First-principles data

| crystal | symmetry | system | theory | remark | result |
|---|---|---|---|---|---|
| KNa2BO3 | Pmmn | Sr substituting for Na, 1 in 8 | HSE06 | doubtful: it includes the strain energy of another functional's geometry | substitutional energy 0.88 eV |
| rhombohedral LaAlO3 | R-3c | V substituting for La, 1 in 8 | HSE06 | doubtful: it includes the strain energy of another functional's geometry | substitutional energy 4.24 eV |
| TaW3S2Se6 | P3m1 | - | r2SCAN+D3(BJ) | - | unit-cell edge length a 3.303 Å; unit-cell parameter c 25.68 Å |
| rhombohedral Sc2Rh4ZnSn | No. 166 | - | PBEsol | - | C33 302.2 GPa; C44 73.98 GPa; Poisson's ratio (Hill) 0.299; longitudinal wave velocity of the polycrystalline aggregate 5.535 km/s; vt (polycrystal) 2.963 km/s; elastic Debye temperature θD 397.1 K |
| monoclinic NiNbO4(001) | No. 12 | 12.2 Å film | HSE03 | - | net magnetization 0.17 μB/atom |
| monoclinic Pt2Ni8Ga | No. 12 | - | HSE06 | doubtful: it includes the strain energy of another functional's geometry | formation enthalpy -0.23 eV atom⁻¹ |
| trigonal CaMgRu2O6 | No. 149 | - | HSEsol | not the ground state | largest atomic spin magnetic moment 1.453 μB |
| monoclinic CdClI | No. 11 | 2D sheet, 2 layers | MVS | - | EA 3.12 eV |
| GaAl4N5 | I-4 | - | LDA | - | hole conductivity effective mass (directional harmonic mean) 0.627 m0 |
| tetragonal NbMo2(110) | No. 139 | 11.2 Å film | r²SCAN | - | work function φ 4.45 eV |
| tetragonal NaMg2AlSe4 | No. 121 | - | OFR2 | - | calculated minimum direct energy gap 2.789 eV |
| orthorhombic ScTaO4 | No. 65 | - | r²SCAN | - | volume per atom 11.9 Å3/atom |
| tetragonal MnPt2Al | No. 123 | - | PBEsol+DMFT | not the ground state | largest local d moment surviving at long times in the paramagnet 3.875 μB; largest instantaneous d-electron local moment 3.977 μB |
| trigonal AuCu2Sn3 | No. 164 | - | r2SCAN+D3(BJ)-ATM | - | mean density of states in a window of roughly ±0.4 eV centred on EF 0.302 states/eV per atom |
| B1 SrO | - | arsenic-for-oxygen substitution (As_O), 1 in 16 | optPBE-vdW | - | largest atomic spin magnetic moment 0.314 μB |
| tetragonal Hf3Fe2Cu | No. 123 | neutral copper-on-iron antisite (Cu_Fe), 24-atom cell | PBEsol | - | mean density of states in a window of roughly ±0.4 eV centred on EF 0.756 states/eV per atom; near-EF spin polarization 3.62 %; largest atomic spin magnetic moment 0.296 μB |
| hexagonal MgScGa | No. 194 | neutral gallium-on-scandium antisite (Ga_Sc), 36-atom cell, from the pure elements | HSE06 | doubtful: it includes the strain energy of another functional's geometry | defect formation energy 1.84 eV |
| LiScF4 | I41/a | (001) surface, 10.0 Å film | LDA | doubtful: it includes the strain energy of another functional's geometry | E_surf 0.80 J m⁻² |
| orthorhombic ZnVO3(100) | No. 62 | 10.2 Å film | PBEsol | - | mean density of states in a window of roughly ±0.2 eV centred on EF 0.258 states/eV per atom; near-EF spin polarization 98.67 %; largest atomic spin magnetic moment 1.070 μB |
| NbTi3O8 | Cm | P substituting for O (site 3 of 8), 1 in 24 | OFR2 | doubtful: it includes the strain energy of another functional's geometry | substitutional energy 6.14 eV |
| hexagonal SrIrZn2 | No. 194 | lithium-for-zinc substitution (Li_Zn), 1 in 16 | HSE12s | doubtful: this method may have relaxed the cell to another structure than the given one | mean density of states in a window of roughly ±0.4 eV centred on EF 0.419 states/eV per atom |
| 1T-VS2 | P-3m1 | Sc substituting for V, 1 in 9 | r²SCAN | - | mean density of states in a window of roughly ±0.4 eV centred on EF 0.453 states/eV per atom; near-EF spin polarization 72.25 %; net spin magnetization integrated over the cell 7.217 μB; largest atomic spin magnetic moment 1.147 μB |
| monoclinic In2Ga2STe5 | No. 8 | neutral gallium-site vacancy (V_Ga) (site 2 of 2), 30-atom cell, from the pure elements | LDA | doubtful: it includes the strain energy of another functional's geometry | defect formation energy 1.55 eV |
| orthorhombic WMoS4 | No. 35 | 2D sheet, 2 layers | rVV10 | - | EA 4.35 eV |
| 1T-VSe2 | No. 164 | niobium-for-vanadium substitution (Nb_V), 1 in 9 | PBEsol+DMFT | - | largest local d moment surviving at long times in the paramagnet 0.734 μB; largest instantaneous d-electron local moment 1.963 μB |
| orthorhombic SrCaAuAl(010) | No. 38 | 8.7 Å film | r²SCAN | - | work function φ 2.89 eV |
| Ti4Mo | P21/m | (010) surface, 8.7 Å film | SevenNet-0 (machine-learned potential) | doubtful | E_surf 1.81 J m⁻² |
| post-perovskite MgGeO3 | No. 63 | tantalum-for-magnesium substitution (Ta_Mg), 1 in 6 | TASK | - | calculated E_LUMO − E_HOMO 0.815 eV |
| orthorhombic ZnSnN2(010) | No. 33 | 10.1 Å film | r²SCAN | - | average nearest-neighbor distance 2.005 Å; film thickness t from the outermost nuclear positions 8.546 Å; minimum atomic pair distance r_min 1.903 Å |
| tetragonal MgZrSn(100) | No. 129 | 10.2 Å film | PBEsol | - | E_surf 1.37 J m⁻² |
| Ca3Zn2Ge4 | C2/m | (110) surface, 11.7 Å film | HSEsol | - | mean density of states in a window of roughly ±0.2 eV centred on EF 0.224 states/eV per atom |
| tetragonal MgZr3Ti2 | No. 123 | - | r²SCAN | - | mean density of states in a window of roughly ±0.2 eV centred on EF 1.008 states/eV per atom |